* Ti5Co3 in #123, under 9 GPa pressure: PET-OMat-S (machine-learned potential) volume 13.3 Å³/atom
* Fe3Co4Pt3 in #156: EAM (force field) lowest optical phonon at the zone centre (negative if imaginary) 28.88 cm⁻¹